Simulation summary

- Rb2PdF3Cl (Amm2): mBEEF E_form -2.24 eV/atom
- AlHfNbO6 (P-31c): HSE06 hybrid DFT theoretical energy band gap 3.83 eV
- BaGaIrNi (R3m): r2SCAN+rVV10 volume per atom 21.9 Å3/atom
- Be₂HgTe₄Zn (Pmm2): HSE06 hybrid DFT lowest Γ-point phonon frequency excluding acoustic modes (imaginary reported as negative) 36.43 cm-1
- Fe3Ga (Immm), +2% uniaxial strain along [010], other dimensions held: HSE06 hybrid DFT theoretical energy band gap 0.00 eV
- Co₂Nb₅Ta (I4/mmm): DFT (PBEsol) volume per atom 15.7 Å3/atom
- AuBrI₃K₅ (Cm): r2SCAN meta-GGA static dielectric constant ε_0 5.3
- Cd₂SSe₄TeZn₄ (P1): r2SCAN+D3(BJ)-ATM CBM effective mass 0.13 m0